{"compound": "cubic CoN", "space_group": "F-43m, #216", "system": "-1.5% uniaxial strain along [110]", "method": "r²SCAN", "theoretical bandgap [eV]": 0.0}
{"compound": "tetragonal CdZn2SSe2", "space_group": "I-4m2, #119", "system": "on the lattice of MgZn2SSe2", "method": "HSE06", "theoretical smallest valence-to-conduction band gap at the same k-point [eV]": 2.254}